First-principles data

Formula; Case; Theory; Remark; Result
In-Ga-Zn oxide (amorphous, 3:2:1 metal atomic ratio); "O atom (neighbours Ga at 1.93 Å (which has 4 O), In at 2.04 Å (4 O), In at 2.20 Å (5 O), In at 2.50 Å (5 O); 2.03 Å from the defect) at an O vacancy (charge +2; the missing O was bonded to 1 In, 1 Ga and 1 Zn; nearest metals Ga at 2.1 Å, Zn at 2.1 Å, In at 2.2 Å, Ga at 3.1 Å and Ga at 3.3 Å), broadened by 1 eV, energy scale aligned to the experimental peak of ZnO"; r2SCAN with a full core hole; "such values missed their lab check; a learned potential made the glass"; "onset energy of the oxygen K-edge NEXAFS spectrum at the 0.25 Mb level 532.05 eV; center of mass of the O K-edge XAS spectrum between 528 and 548 eV 538.60 eV; 1st peak energy in O K-XANES (of 2 peaks) 533.5 eV; hν at the 2nd of 2 O K-edge absorption maxima 537.5 eV"
In-Ga-Zn oxide (amorphous, 10:1:1 metal atomic ratio); "O atom (neighbours In at 2.06 Å (which has 5 O), In at 2.10 Å (5 O), In at 2.17 Å (5 O); 2.54 Å from the defect) at an O vacancy (charge 0; the missing O was bonded to 3 In and 1 Ga; nearest metals Ga at 1.5 Å, In at 2.2 Å, In at 2.2 Å, In at 2.8 Å and In at 3.6 Å), broadened by 1 eV, energy scale aligned to the experimental peak of ZnO"; r2SCAN with half a core hole; "such values missed their lab check; a learned potential made the glass; the structure isn't a minimum in HSE06; includes a lasting rearrangement of the glass"; "onset energy of the oxygen K-edge NEXAFS spectrum at the 0.25 Mb level 530.60 eV; center of mass of the O K-edge XAS spectrum between 528 and 548 eV 538.01 eV; 1st peak energy in O K-XANES (of 3 peaks) 532.0 eV; hν at the 2nd of 3 O K-edge absorption maxima 535.0 eV; E_peak (O K-edge absorption, peak 3 of 3) 539.9 eV"
non-crystalline In-Ga oxide of metal composition In:Ga = 3:1; "O atom (of a hydroxyl; neighbours In at 2.19 Å (which has 5 O), In at 2.21 Å (6 O); H at 0.972 Å; 0.97 Å from the defect) at interstitial H (charge +1; as a hydroxyl; nearest metals In at 2.4 Å, In at 2.6 Å, Ga at 2.8 Å, In at 2.8 Å and In at 3.0 Å), broadened by 1 eV, energy scale aligned to the experimental peak of ZnO"; r2SCAN with half a core hole; "such values missed their lab check; a learned potential made the glass; includes a lasting rearrangement of the glass"; "onset energy of the oxygen K-edge NEXAFS spectrum at the 0.25 Mb level 533.16 eV; center of mass of the O K-edge XAS spectrum between 528 and 548 eV 539.67 eV; 1st peak energy in O K-XANES (of 3 peaks) 535.6 eV; hν at the 2nd of 3 O K-edge absorption maxima 538.1 eV; E_peak (O K-edge absorption, peak 3 of 3) 539.6 eV"
In-Ga-Zn oxide (amorphous, 1:3:2 metal atomic ratio); O atom (neighbours Zn at 1.98 Å (which has 4 O), Zn at 2.02 Å (5 O), Ga at 2.03 Å (5 O), In at 2.07 Å (4 O)), quenched sample no. 7, free of defects, convolved with a 1 eV broadening function, energies calibrated on the observed peak of ZnO; r2SCAN with a full core hole; "such values missed their lab check; a learned potential made the glass"; "onset energy of the oxygen K-edge NEXAFS spectrum at the 0.25 Mb level 532.09 eV; center of mass of the O K-edge XAS spectrum between 528 and 548 eV 538.85 eV; 1st peak energy in O K-XANES (of 4 peaks) 535.1 eV; hν at the 2nd of 4 O K-edge absorption maxima 538.3 eV; E_peak (O K-edge absorption, peak 3 of 4) 540.0 eV; photon energy of the 4th of 4 absorption maxima at the oxygen K edge 543.5 eV"
In-Ga-Zn oxide (amorphous, 3:1:2 metal atomic ratio); O atom (neighbours Zn at 1.93 Å (which has 5 O), In at 2.12 Å (5 O), In at 2.14 Å (6 O), In at 2.36 Å (6 O)), quenched sample no. 7, free of defects, convolved with a 1 eV broadening function, energies calibrated on the observed peak of ZnO; r2SCAN with a full core hole; "such values missed their lab check; a learned potential made the glass"; "onset energy of the oxygen K-edge NEXAFS spectrum at the 0.25 Mb level 531.70 eV; center of mass of the O K-edge XAS spectrum between 528 and 548 eV 538.59 eV; 1st peak energy in O K-XANES (of 3 peaks) 533.0 eV; hν at the 2nd of 3 O K-edge absorption maxima 535.0 eV; E_peak (O K-edge absorption, peak 3 of 3) 539.4 eV"
In-Ga-Zn oxide (amorphous, 1:4:1 metal atomic ratio); "O atom (neighbours Ga at 1.83 Å (which has 4 O), Ga at 1.89 Å (4 O), Ga at 1.92 Å (4 O); 2.22 Å from the defect) at an O vacancy (charge +2; the missing O was bonded to 3 Ga; nearest metals Ga at 2.0 Å, Ga at 2.1 Å, Ga at 2.2 Å, Ga at 2.9 Å and Ga at 3.5 Å), broadened by 1 eV, energy scale aligned to the experimental peak of ZnO"; r2SCAN with a full core hole; "such values missed their lab check; a learned potential made the glass; includes a lasting rearrangement of the glass"; "onset energy of the oxygen K-edge NEXAFS spectrum at the 0.25 Mb level 532.77 eV; center of mass of the O K-edge XAS spectrum between 528 and 548 eV 539.05 eV; 1st peak energy in O K-XANES (of 3 peaks) 534.3 eV; hν at the 2nd of 3 O K-edge absorption maxima 540.3 eV; E_peak (O K-edge absorption, peak 3 of 3) 543.8 eV"
non-crystalline In-Zn oxide of metal composition In:Zn = 1:5; O atom (neighbours Zn at 2.02 Å (which has 4 O), Zn at 2.03 Å (4 O), In at 2.10 Å (5 O), In at 2.23 Å (5 O)), quenched sample no. 4, free of defects, convolved with a 1 eV broadening function, energies calibrated on the observed peak of ZnO; r2SCAN with a full core hole; "such values missed their lab check; a learned potential made the glass"; "onset energy of the oxygen K-edge NEXAFS spectrum at the 0.25 Mb level 531.54 eV; center of mass of the O K-edge XAS spectrum between 528 and 548 eV 538.53 eV; 1st peak energy in O K-XANES (of 4 peaks) 532.9 eV; hν at the 2nd of 4 O K-edge absorption maxima 538.5 eV; E_peak (O K-edge absorption, peak 3 of 4) 542.8 eV; photon energy of the 4th of 4 absorption maxima at the oxygen K edge 547.3 eV"
In-Ga-Zn oxide (amorphous, 2:2:1 metal atomic ratio); O atom (neighbours Zn at 1.99 Å (which has 4 O), In at 2.12 Å (5 O), In at 2.21 Å (5 O), In at 2.25 Å (6 O)), quenched sample no. 5, free of defects, convolved with a 1 eV broadening function, energies calibrated on the observed peak of ZnO; r2SCAN with half a core hole; "such values missed their lab check; a learned potential made the glass"; "onset energy of the oxygen K-edge NEXAFS spectrum at the 0.25 Mb level 531.78 eV; center of mass of the O K-edge XAS spectrum between 528 and 548 eV 538.30 eV; 1st peak energy in O K-XANES (of 3 peaks) 534.3 eV; hν at the 2nd of 3 O K-edge absorption maxima 536.9 eV; E_peak (O K-edge absorption, peak 3 of 3) 539.8 eV"